Calculations on Al substituting for Si at the Σ9 (221)[1-10] symmetric tilt grain boundary in fluorite CoSi2 (most stable site, one solute atom per 1.27 nm²) with r2SCAN yield a closest Al-Co separation at the solute atom of 2.42 Å, a closest Al-Si separation at the solute atom of 2.65 Å, a q_Bader of the Al solute of 2.12 e and a V_Voronoi of the Al solute of 15.4 Å³.

Calculations on substitutional Al on Si sites at the CoSi(001)/TiN(111) interface (B20 CoSi, Ti-terminated TiN) (most stable site, one solute atom per 1.15 nm², matched at 6:15 surface cells, rotated by 0°, TiN strained by 1.5% and -2.4%) with r2SCAN (remark: an idealized interface, with no sites tried inside the TiN; the host has moments that may be an artifact; the interface was relaxed in a higher electronic state) yield a closest Al-Co separation at the solute atom of 2.36 Å, a closest Al-Si separation at the solute atom of 2.73 Å, a closest Al-Ti separation at the solute atom of 2.84 Å, a q_Bader of the Al solute of 1.85 e, a Hirshfeld magnetic moment of the Al solute of 0.01 μB and a V_Voronoi of the Al solute of 12.9 Å³.